Computed values

Ta substituting for Ca in Ba2CaRuO6 in Fm-3m (1 in 4) was studied in r²SCAN (remark: not the ground state), where its ΔE_sub equals -4.44 eV.
The (0 1 0) surface plane of Sn2CaTe3 in Immm, orthorhombic (film thickness 9.4 Å) was studied in HSE03, where its calculated Eg (direct) equals 1.090 eV.
Within HISS, LuPtSn in P-62m is found to have a calculated electronic band gap of 0.00 eV.
The (1 0 0) surface plane of Ga2PdIrSr in P4/nmm, tetragonal (film thickness 4.3 Å) was studied in r²SCAN (remark: doubtful), where its density of states N(E) averaged over approximately EF ± 0.2 eV equals 0.501 states/eV per atom.